First-principles data

With DFT (r2SCAN), we obtain for a Ni interstitial (Ni_i) in ferroelectric lithium niobate (R3c) a shortest Ni–O bond length, q = +4 of 1.86 Å, a shortest Ni–O bond length, q = +2 of 2.02 Å, a shortest Ni–O bond length, q = +1 of 2.00 Å and a shortest Ni–O bond length, q = 0 of 1.81 Å.
Calculations on a Ni atom occupying a Ba lattice site (Ni_Ba) in tetragonal perovskite barium titanate with DFT (r2SCAN) (remark: the perfect host is probably unstable at 0 K; this charge state isn't settled) yield a shortest Ni–O bond length, q = 0 of 1.88 Å and a displacement of Ni from the lattice site in charge state 0 of 1.57 Å.
Calculations on a Ni atom occupying a Ga lattice site (Ni_Ga) in beta-gallium oxide (C2/m) (4i Wyckoff site, 6 O neighbours, mean distance 2.00 Å) with DFT (r2SCAN) yield a shortest Ni–O bond length, q = +1 of 1.88 Å, a displacement of Ni from the lattice site in charge state +1 of 0.08 Å, a shortest Ni–O bond length, q = 0 of 1.87 Å, a displacement of Ni from the lattice site in charge state 0 of 0.06 Å, a shortest Ni–O bond length, q = -1 of 1.99 Å and a displacement of Ni from the lattice site in charge state -1 of 0.05 Å.
With DFT (r2SCAN), we obtain for a Ni atom occupying a Si lattice site (Ni_Si) in sinoite (disilicon dinitride oxide) a shortest Ni–O bond length, q = -1 of 1.79 Å, a displacement of Ni from the lattice site in charge state -1 of 0.09 Å, a shortest Ni–O bond length, q = -2 of 1.87 Å, a displacement of Ni from the lattice site in charge state -2 of 0.21 Å, a shortest Ni–O bond length, q = -3 of 1.87 Å and a displacement of Ni from the lattice site in charge state -3 of 0.54 Å.
Calculations on a Ni atom occupying an Al lattice site (Ni_Al) in sapphire (alumina) with hybrid DFT (HSE06) (remark: this charge state isn't settled) yield a shortest Ni–O bond length, q = +1 of 1.87 Å, a displacement of Ni from the lattice site in charge state +1 of 0.11 Å, a shortest Ni–O bond length, q = 0 of 1.88 Å and a displacement of Ni from the lattice site in charge state 0 of 0.05 Å.
With hybrid DFT (HSE06), we obtain for a Ni interstitial (Ni_i) in ferroelectric orthorhombic hafnium oxide a shortest Ni–O bond length, q = +4 of 1.80 Å, a shortest Ni–O bond length, q = +3 of 1.79 Å, a shortest Ni–O bond length, q = +2 of 1.90 Å, a shortest Ni–O bond length, q = +1 of 1.90 Å, a shortest Ni–O bond length, q = 0 of 1.82 Å and a shortest Ni–O bond length, q = -2 of 1.99 Å.
Calculations on a Ni atom occupying an Al lattice site (Ni_Al) in YAG (YAG) (substitutional site 16a, coordination number 6 with O ligands, mean bond length at the site 1.92 Å) with DD-RSH-CAM yield a shortest Ni–O bond length, q = -2 of 2.05 Å and a displacement of Ni from the lattice site in charge state -2 of 0.03 Å.
Calculations on a Ni interstitial (Ni_i) in rutile tin dioxide with DD-RSH-CAM (remark: this charge state isn't settled) yield a shortest Ni–O bond length, q = +3 of 1.77 Å and a shortest Ni–O bond length, q = +2 of 1.90 Å.
With DD-RSH-CAM, we obtain for a Ni atom occupying an In lattice site (Ni_In) in cubic indium oxide (substitutional site 8a, coordination number 6 with O ligands, mean bond length at the site 2.18 Å) a shortest Ni–O bond length, q = +1 of 2.04 Å, a displacement of Ni from the lattice site in charge state +1 of 0.00 Å, a shortest Ni–O bond length, q = 0 of 2.03 Å, a displacement of Ni from the lattice site in charge state 0 of 0.00 Å, a shortest Ni–O bond length, q = -1 of 2.17 Å and a displacement of Ni from the lattice site in charge state -1 of 0.00 Å.
With hybrid DFT (HSE06), we obtain for a Ni atom occupying a Zr lattice site (Ni_Zr) in t-zirconia a shortest Ni–O bond length, q = +6 of 1.80 Å, a displacement of Ni from the lattice site in charge state +6 of 0.58 Å, a shortest Ni–O bond length, q = +4 of 1.79 Å, a displacement of Ni from the lattice site in charge state +4 of 0.44 Å, a shortest Ni–O bond length, q = +3 of 1.81 Å and a displacement of Ni from the lattice site in charge state +3 of 0.41 Å.
With DFT (r2SCAN), we obtain for a Ni atom occupying a La lattice site (Ni_La) in hexagonal lanthanum oxide (P-3m1) a shortest Ni–O bond length, q = -2 of 1.91 Å, a displacement of Ni from the lattice site in charge state -2 of 1.17 Å, a shortest Ni–O bond length, q = -3 of 1.85 Å and a displacement of Ni from the lattice site in charge state -3 of 1.31 Å.